{"compound": "V_Zn close to the interface of amorphous HfO2 deposited on amorphous InGaZn4O7", "system": "a-InGaZn4O7 side of interface 1, d = 2.2 Å", "method": "TASK", "remark": "one site in one model; a metastable level in HSE06; the glass itself may hold the carrier; the defect moves or rebonds away from this site; includes a wider rearrangement of the stack; a lower state of another sort isn't counted; the same calculation in HSE06 missed its lab check", "thermodynamic charge-state transition energy (+1/0) measured from the valence band top of amorphous InGaZn4O7 [eV]": 0.52}